DFT results

Task: estimate the PBEsol+DMFT result for Sr2MnWO6 (P21/c) (remark: not the ground state).
Answer: long-time d-shell moment in the paramagnet (maximum over sites) 4.797 μ_B and maximum equal-time d-shell moment 4.818 μ_B